formula, symmetry, theory, ε1 at 633 nm, ε2 at 633 nm
orthorhombic PtMgSe2, Immm, r2SCAN+rVV10, 14, 2.3
tetragonal Zn9Au2Sr, I41/amd, r²SCAN, -13, 27
monoclinic Sn4Al2Ca3, C2/m, r²SCAN, 9.5, 22
tetragonal Ga3Zn4AuBa2, P-4m2, r²SCAN, -8.1, 21
orthorhombic Ir8Ca3B6, Fmmm, r²SCAN, 4.9, 20
orthorhombic Au2PdLa3, Cmmm, r²SCAN, -0.54, 16
TiCo2Au, P4/mmm, r²SCAN, 5.2, 52
CsCl-type nickel beryllide, -, r²SCAN, -4.9, 17
tetragonal Cu3PtCa2Ge4, P-4m2, r²SCAN, -11, 10
orthorhombic Fe2CrB4, Immm, r²SCAN, 2.9, 20
orthorhombic Cu10Ni2La, Fmmm, r²SCAN, -7.7, 18
monoclinic InBa2Ge3, Cm, r²SCAN, 9.1, 14
orthorhombic triiron nitride, C2221, r²SCAN, 1.5, 25
trigonal ordered Ba0.5Sr0.5AuIn, P-3m1, r²SCAN, -9.5, 13
rhombohedral Pd3Co, R-3m, r²SCAN, -14, 22
tetragonal RhMg2Sc, I4/mmm, r²SCAN, -7.7, 13
Au8Zn2Sn, C2/m, r²SCAN, -17, 15
tetragonal Zn2AuRh, P4/mmm, r²SCAN, 0.13, 16
hexagonal close-packed palladium, -, r²SCAN, -13, 20
orthorhombic Tl5Y3, Cmcm, r²SCAN, -5.5, 22
orthorhombic Ga2PdMgBa, Imm2, r²SCAN, -5.3, 26
orthorhombic Ga2PtTi, Cmcm, r²SCAN, 6.4, 23
orthorhombic CoFe3, Cmmm, r²SCAN, -1.1, 20
orthorhombic ZnCu2Ba, Pmmn, r²SCAN, -8.9, 12